Simulation summary

At the HSE06 ΔSCF on r2SCAN+rVV10 geometries level, a C atom (in C5H10O2; bonded to 3 H and C; one of 3 alike) of reacted tBuCOOH (turned into C6H13O2 (with CH3 from the slab, on Si)) on trimethylsilylated α-cristobalite SiO2(101) (2.4 OSiMe3/nm², 2.4 OH/nm²) (surface concentration Γ = 0.61 nm⁻²) (remark: its lab check passed, but had no case like this; one of several forms of this termination; other products may be lower) shows a C 1s binding energy (referenced to the vacuum level of the adsorbate-free surface, calibrated to one measured line) of 289.86 eV.

At the rev-vdW-DF2 level, the reaction CHCHC* → CHCC* + H* on Al-terminated Al3Ta(110) shows a C–H distance in the transition state, breaking bond of 1.17 Å, an imaginary frequency of the transition state (magnitude, rigid slab) of 805 cm^-1, a net atomic Bader charges summed over the adsorbate in the transition state of -2.96 e and an E_ZPE(TS) − E_ZPE(IS) of -0.11 eV.

At the ωB97X-D3(BJ) level, gaseous MgCl(SMe)⁻ (doublet, anion of: chloro(methanethiolato)magnesium) shows a zero-point energy EZP of 1.086 eV, an ω_min (harmonic) of 58 cm^-1 and a highest harmonic frequency of 3143 cm^-1.

At the r2SCAN-D4//PBE0-D3(BJ) level, the gas-phase reaction Ir(MeCp)(cod) → Ir(MeCp) + cod (cod: 1,5-cyclooctadiene) (remark: not checked against measurements) shows an enthalpy of reaction at 298 K of 493.4 kJ/mol.